Simulation summary

Compound, Space group, Method, Polycrystalline shear modulus in the Voigt-Reuss-Hill approximation [GPa], Hill-averaged Young's modulus [GPa], Poisson's ratio (Voigt–Reuss–Hill average), Polycrystalline longitudinal sound velocity [km s⁻¹], Polycrystalline transverse sound velocity [km s⁻¹], Debye temperature from elastic constants [K]
lanthanum scandate, P2_1/m, MACE-MPA-0 (machine-learned potential), 43.85, 114.2, 0.302, 5.712, 3.044, 399.6